First-principles data

At the HSE03 level, FeRuBi2O6 in C2/m shows a net magnetic moment of 0.60 μB per atom.
According to PBE0, MnRbH3 in Pm-3m has a net magnetic moment of 0.00 μB per atom.
According to PBE+U, Sr3NiSi2O8 in C2/c has a net magnetic moment of 0.14 μB per atom.
According to LAK, FeBi2ScO6 in R3 has a net magnetic moment of 0.50 μB per atom.
When unstrained Co (close-packed cubic, Fm-3m) is measured, the saturation moment per atom is 1.7 μB. According to PW91, fcc cobalt (-0.5% [110] uniaxial strain) has a net magnetic moment of 1.61 μB per atom.
At the optB88-vdW level, Y2VAs2O2 in P-6m2 (at 2.5 GPa) shows a net magnetic moment of 0.29 μB per atom.
Experiment gives Ni (Fm-3m) a saturation moment per atom of 0.6 μB (bulk). At the DFT-PBE level, nickel shows a net magnetic moment of 0.62 μB per atom.
At the DFT (r2SCAN) level, Ni20B6Sn3 in Fm-3m (+1.5% [111] uniaxial strain) (remark: doubtful) shows a net magnetic moment of 0.03 μB per atom.
According to DFT-PBEsol, Fe2Sr3O5 in Immm (-0.5% isotropic strain within the (001) plane) (remark: doubtful) has a net magnetic moment of 0.50 μB per atom.
According to DFT-PBE, Co5MgO6 in Cm has a net magnetic moment of 1.25 μB per atom.
According to DFT-PBE, PdCr8Ge2Sb4 in I-42m has a net magnetic moment of 0.80 μB per atom.
At the DFT-PBEsol level, B2 MnHg (+0.5% [001] uniaxial strain) shows a net magnetic moment of 0.00 μB per atom.
According to DFT (LDA), Mn2PBr in R3m (under an applied pressure of 6 GPa) has a net magnetic moment of 0.49 μB per atom.
According to DFT-PBEsol, a two-dimensional (2D) nanosheet of vanadium(III) chloride (biaxial strain ε∥ = +3%) has a net magnetic moment of 0.50 μB per atom.
At the PBE+rVV10L+U level, MnCdTe2 in Cmmm shows a net magnetic moment of 0.00 μB per atom.
At the r2SCAN+rVV10 level, CoCrAs in P4/nmm (+4.5% isotropic strain within the (001) plane) shows a net magnetic moment of 1.23 μB per atom.